First-principles data

* amorphous In-Ga-Zn oxide (In:Ga:Zn = 5:1:6), O atom (neighbours Ga at 1.89 Å (which has 5 O), Zn at 1.94 Å (4 O), Zn at 2.07 Å (5 O), In at 2.21 Å (5 O); 3.53 Å from the defect) at interstitial H (charge -1; as H on metal; nearest metals In at 1.9 Å, In at 1.9 Å, In at 2.8 Å, Zn at 3.0 Å and Zn at 3.2 Å): HSE06 on r²SCAN geometries (remark: such values missed their lab check; a learned potential made the glass; usually not the lowest form at this charge) quadrupole coupling C_Q of ¹⁷O 1.37 MHz, field-gradient asymmetry η 0.74
* amorphous In-Ga-Zn oxide (In:Ga:Zn = 2:1:2), O atom (bonded to 3 In; 3.22 Å from the defect) at interstitial H (charge +1; as a hydroxyl; nearest metals Ga at 2.3 Å, Ga at 2.3 Å, Zn at 2.7 Å, In at 2.8 Å and Zn at 3.0 Å): HSE06 on r²SCAN geometries (remark: such values missed their lab check; a learned potential made the glass; the sign means little, as η is near 1) quadrupole coupling C_Q of ¹⁷O 4.29 MHz
* amorphous InGaZnO₄ cooled from the melt at 270 K/ps, O atom (bonded to 3 Ga; 3.72 Å from the defect) at interstitial H (charge -1; as a hydroxyl; nearest metals Ga at 2.3 Å, Ga at 2.6 Å, In at 2.9 Å, Ga at 2.9 Å and Zn at 3.0 Å): DFT-r2SCAN (remark: such values missed their lab check; a learned potential made the glass; metals trap two of the electrons, and in HSE06 such forms are almost never as stable as charge +1; includes a lasting rearrangement of the glass) quadrupole coupling C_Q of ¹⁷O 4.57 MHz, field-gradient asymmetry η 0.45
* amorphous In-Ga-Zn oxide (In:Ga:Zn = 1:3:6), O atom (bonded to 4 Zn; 3.38 Å from the defect) at an O vacancy (charge +2; the missing O was bonded to 1 Ga and 3 Zn; nearest metals Zn at 1.9 Å, Zn at 2.4 Å, Ga at 2.8 Å, Zn at 3.0 Å and Zn at 3.1 Å): LAK on r²SCAN geometries (remark: such values missed their lab check; a learned potential made the glass) quadrupole coupling C_Q of ¹⁷O 1.56 MHz
* non-crystalline In-Ga oxide of metal composition In:Ga = 1:2, O atom (bonded to 2 In and 1 Ga; 3.16 Å from the defect) at an O vacancy holding one H (charge +1; as H on metal; the missing O was bonded to 2 In and 1 Ga; nearest metals Ga at 1.9 Å, In at 2.2 Å, In at 2.4 Å, Ga at 3.0 Å and Ga at 3.4 Å): LAK on r²SCAN geometries (remark: such values missed their lab check; a learned potential made the glass; the sign means little, as η is near 1) quadrupole coupling C_Q of ¹⁷O -5.08 MHz
* non-crystalline In₂O₃, O atom (bonded to 4 In at 2.11 to 2.23 Å), pristine structure from quench run 2: HSE06 on r²SCAN geometries (remark: such values missed their lab check; a learned potential made the glass) quadrupole coupling C_Q of ¹⁷O -2.46 MHz
* amorphous indium gallium zinc oxide with an atomic ratio of In:Ga:Zn = 2:3:1, O atom (bonded to 1 In and 2 Ga; 3.50 Å from the defect) at interstitial H (charge -1; as a hydroxyl; nearest metals Ga at 2.3 Å, Ga at 2.4 Å, Ga at 2.5 Å, In at 2.5 Å and In at 2.8 Å): DFT-r2SCAN (remark: such values missed their lab check; a learned potential made the glass; it may ionize in a larger cell; metals trap two of the electrons, and in HSE06 such forms are almost never as stable as charge +1; the sign means little, as η is near 1) quadrupole coupling C_Q of ¹⁷O 5.22 MHz, field-gradient asymmetry η 0.95
* non-crystalline In-Zn oxide of metal composition In:Zn = 2:1, O atom (bonded to 3 In and 1 Zn; to 3 In without the defect; 3.58 Å from the defect) at an O vacancy (charge +2; the missing O was bonded to 3 In; nearest metals In at 2.2 Å, In at 2.2 Å, In at 2.8 Å, In at 3.3 Å and In at 3.6 Å): HSE06 on r²SCAN geometries (remark: such values missed their lab check; a learned potential made the glass; includes a lasting rearrangement of the glass) quadrupole coupling C_Q of ¹⁷O -2.84 MHz
* amorphous indium gallium zinc oxide with an atomic ratio of In:Ga:Zn = 1:4:1, O atom (bonded to 2 Ga and 1 Zn; 2.79 Å from the defect) at interstitial H (charge -1; as H on metal; nearest metals Ga at 1.6 Å, Ga at 2.2 Å, Ga at 3.2 Å, Ga at 3.3 Å and In at 3.4 Å): HSE06 on r²SCAN geometries (remark: such values missed their lab check; a learned potential made the glass; usually not the lowest form at this charge; includes a lasting rearrangement of the glass) quadrupole coupling C_Q of ¹⁷O 5.83 MHz
* amorphous indium gallium zinc oxide with an atomic ratio of In:Ga:Zn = 4:2:3, O atom (bonded to 3 In and 1 Zn; 3.65 Å from the defect) at an O vacancy (charge +2; the missing O was bonded to 2 In, 1 Ga and 1 Zn; nearest metals Zn at 2.0 Å, In at 2.2 Å, Ga at 2.3 Å, In at 2.6 Å and Zn at 3.1 Å): LAK on r²SCAN geometries (remark: such values missed their lab check; a learned potential made the glass) quadrupole coupling C_Q of ¹⁷O 1.24 MHz
* amorphous In-Ga-Zn oxide (In:Ga:Zn = 2:2:1), O atom (bonded to 1 In and 2 Ga at 1.82 to 2.13 Å), defect-free, quenched sample 8: HSE06 on r²SCAN geometries (remark: such values missed their lab check; a learned potential made the glass) quadrupole coupling C_Q of ¹⁷O 5.44 MHz
* non-crystalline In-Zn oxide of metal composition In:Zn = 1:3, O atom (bonded to 2 In and 2 Zn; 2.87 Å from the defect) at interstitial H (charge -1; as a hydroxyl; nearest metals Zn at 2.6 Å, In at 2.7 Å, In at 2.8 Å, Zn at 2.9 Å and Zn at 2.9 Å): LAK on r²SCAN geometries (remark: such values missed their lab check; a learned potential made the glass; it may ionize in a larger cell; metals trap two of the electrons, and in HSE06 such forms are almost never as stable as charge +1; the sign means little, as η is near 1) quadrupole coupling C_Q of ¹⁷O 1.86 MHz
* amorphous In-Ga-Zn oxide (In:Ga:Zn = 10:1:1), O atom (bonded to 2 In and 1 Zn; 3.42 Å from the defect) at an O vacancy (charge 0; the missing O was bonded to 3 In; nearest metals In at 1.4 Å, In at 2.1 Å, In at 2.2 Å, In at 3.2 Å and In at 3.6 Å): HSE06 on r²SCAN geometries (remark: such values missed their lab check; a learned potential made the glass) quadrupole coupling C_Q of ¹⁷O 4.65 MHz
* amorphous indium gallium zinc oxide with an atomic ratio of In:Ga:Zn = 2:1:3, O atom (bonded to 2 In, 1 Ga and 1 Zn; 2.76 Å from the defect) at interstitial H (charge -1; as H on metal; nearest metals In at 1.7 Å, Ga at 2.6 Å, Zn at 2.7 Å, Ga at 2.8 Å and Zn at 3.1 Å): LAK on r²SCAN geometries (remark: such values missed their lab check; a learned potential made the glass; usually not the lowest form at this charge; includes a lasting rearrangement of the glass) quadrupole coupling C_Q of ¹⁷O 1.60 MHz
* amorphous indium gallium zinc oxide with an atomic ratio of In:Ga:Zn = 3:1:1, O atom (bonded to 4 In at 2.16 to 2.29 Å), pristine structure from quench run 4: DFT-r2SCAN (remark: such values missed their lab check; a learned potential made the glass) quadrupole coupling C_Q of ¹⁷O 1.91 MHz, field-gradient asymmetry η 0.26
* amorphous In-Ga-Zn oxide (In:Ga:Zn = 1:1:4), O atom (bonded to 1 In and 3 Zn; 3.99 Å from the defect) at an O vacancy (charge +2; the missing O was bonded to 1 In, 1 Ga and 1 Zn; nearest metals Ga at 1.9 Å, In at 2.1 Å, Zn at 2.3 Å, Zn at 3.2 Å and Zn at 3.3 Å): HSE06 on r²SCAN geometries (remark: such values missed their lab check; a learned potential made the glass; includes a lasting rearrangement of the glass) quadrupole coupling C_Q of ¹⁷O 3.20 MHz
* amorphous Ga-Zn oxide (Ga:Zn = 5:1), O atom (bonded to 2 Ga at 1.79 Å), defect-free, quenched sample 2: r²SCAN with semicore states (remark: such values missed their lab check; a learned potential made the glass) quadrupole coupling C_Q of ¹⁷O -5.44 MHz
* non-crystalline Ga-Zn oxide of metal composition Ga:Zn = 1:2, O atom (bonded to 4 Zn; 3.29 Å from the defect) at an O vacancy holding one H (charge +1; as H on metal; the missing O was bonded to 4 Zn; nearest metals Zn at 1.8 Å, Zn at 2.0 Å, Zn at 2.5 Å, Zn at 3.0 Å and Ga at 3.0 Å): DFT-r2SCAN (remark: such values missed their lab check; a learned potential made the glass) quadrupole coupling C_Q of ¹⁷O -1.87 MHz, field-gradient asymmetry η 0.89
* non-crystalline In-Ga oxide of metal composition In:Ga = 1:1, O atom (bonded to 3 In and 1 Ga; 3.06 Å from the defect) at an O vacancy holding two H (charge +2; as one H on metal and a hydroxyl; the missing O was bonded to 1 In and 2 Ga; nearest metals Ga at 1.6 Å, In at 2.1 Å, Ga at 2.7 Å, Ga at 3.0 Å and In at 3.2 Å): LAK on r²SCAN geometries (remark: such values missed their lab check; a learned potential made the glass) quadrupole coupling C_Q of ¹⁷O -3.86 MHz
* non-crystalline In-Ga oxide of metal composition In:Ga = 3:1, O atom (bonded to 3 In at 2.12 to 2.17 Å), pristine structure from quench run 3: DFT-r2SCAN (remark: such values missed their lab check; a learned potential made the glass) quadrupole coupling C_Q of ¹⁷O 3.60 MHz, field-gradient asymmetry η 0.30
* amorphous indium gallium zinc oxide with an atomic ratio of In:Ga:Zn = 5:1:3, O atom (bonded to 2 In and 2 Zn; 3.19 Å from the defect) at an O vacancy holding two H (charge 0; as two H on metals; the missing O was bonded to 3 In and 1 Ga; nearest metals Ga at 1.9 Å, In at 2.3 Å, In at 2.3 Å, In at 2.4 Å and In at 3.5 Å): HSE06 on r²SCAN geometries (remark: such values missed their lab check; a learned potential made the glass) quadrupole coupling C_Q of ¹⁷O -3.10 MHz
* amorphous indium gallium zinc oxide with an atomic ratio of In:Ga:Zn = 3:2:1, O atom (bonded to 2 In and 2 Zn; 3.45 Å from the defect) at an O vacancy (charge 0; the missing O was bonded to 2 In, 1 Ga and 1 Zn; nearest metals Zn at 1.7 Å, Ga at 1.7 Å, In at 2.6 Å, In at 3.0 Å and In at 3.7 Å): LAK on r²SCAN geometries (remark: such values missed their lab check; a learned potential made the glass; the sign means little, as η is near 1) quadrupole coupling C_Q of ¹⁷O -1.72 MHz
* non-crystalline Ga-Zn oxide of metal composition Ga:Zn = 1:5, O atom (bonded to 4 Zn; 2.98 Å from the defect) at an O vacancy holding one H (charge +1; as H on metal; the missing O was bonded to 4 Zn; nearest metals Zn at 1.8 Å, Zn at 1.9 Å, Zn at 1.9 Å, Zn at 2.7 Å and Ga at 3.8 Å): LAK on r²SCAN geometries (remark: such values missed their lab check; a learned potential made the glass) quadrupole coupling C_Q of ¹⁷O -1.88 MHz
* amorphous In-Zn oxide (In:Zn = 1:1), O atom (bonded to 4 Zn; 3.35 Å from the defect) at an O vacancy holding one H (charge +1; as H on metal; the missing O was bonded to 3 In and 1 Zn; nearest metals Zn at 1.9 Å, In at 2.2 Å, In at 2.6 Å, In at 2.7 Å and Zn at 2.7 Å): DFT-r2SCAN (remark: such values missed their lab check; a learned potential made the glass; the sign means little, as η is near 1) quadrupole coupling C_Q of ¹⁷O 2.31 MHz, field-gradient asymmetry η 0.92